We ran r2SCAN on Sc6MnSn2 (P-62m) and found that its principal component of the electric field gradient at the manganese site is 4.61 ×10²¹ V/m², its η_Q(Mn) is 0.00, its magnitude of C_Q(Mn) is 36.8 MHz, its highest ν_NQR(Mn) is 11.0 MHz, its principal component of the electric field gradient at the tin site is 8.63 ×10²¹ V/m² and its η_Q(Sn) is 0.00.